Q: What does r²SCAN+rVV10 give for a-Si0.65B0.27Al0.08O1.825 (remark: a learned potential made the glass; the cells have voids)?
A: The mean Born charge (Al) is 2.64 e, the mean Born charge (B) is 2.18 e, the mean Born charge (O) is -1.58 e and the mean Born charge (Si) is 3.22 e.

Q: What does r²SCAN+rVV10 give for a-Zn0.48Ge0.3Ga0.22O1.41 (remark: a learned potential made the glass)?
A: The mean Born charge (Ga) is 2.89 e, the mean Born charge (Ge) is 3.33 e, the mean Born charge (O) is -1.90 e and the mean Born charge (Zn) is 2.14 e.